DFT results

Task: estimate the HLE16 result for HgMg7S6Se2 in P3m1.
Answer: electron effective mass 0.49 m0

Task: estimate the r2SCAN result for Al7PAs2Sb4 in R3m.
Answer: electron effective mass 0.18 m0

Q: What does GLLB-SC give for zinc-blende AsB?
A: The electron effective mass is 0.29 m0.

Q: What does rVV10 give for C16H4F6P2Se2 in P-1, #2 (under 3 GPa pressure)?
A: The electron effective mass is 2.89 m0.